Calculated properties

| compound | symmetry | functional | calculated smallest valence-to-conduction band separation at the same k-point [eV] | calculated band-gap energy (incl. SOC) [eV] |
|---|---|---|---|---|
| Mg$_3$MoN$_4$ | Pmn2$_1$, no. 31 | HSE | 4.34 | 4.25 |